[r²SCAN+rVV10] Si(100)-(2×1), with one F on each dimer atom, etch step F2(g) → F (on a further Si and a further Si) + F (on the site's neighbour Si), with the surface's Si-Si parted (the first reaction of F2 near the Si-Si dimer bond of (*O)2(*SiF)SiF; O inserted in two of its back bonds), 1.18 nm² cell: change in outward dipole moment per cell from the initial surface to the transition state = 0.02 e Å, charge q on the reacting Si at the TS geometry by Hirshfeld partitioning = 0.18 e, shift in the cell's outward dipole moment in the adsorbed-product state, referenced to the surface before the step = -0.06 e Å